Computed values

RhCu5 (space group C2/m), (010) surface, 3.6 Å film by HSE -> theoretical bandgap energy 0.00 eV
HfTa3Si2 (space group Fmm2), (110) surface, 4.4 Å film by GGA-PBEsol -> theoretical bandgap energy 0.00 eV
Sn5S6 (space group C2/m) by HISS -> theoretical bandgap energy 0.99 eV
(010) TlSbO4 surface (space group Cmmm), 10.8 Å thick by HSEsol -> theoretical bandgap energy 1.45 eV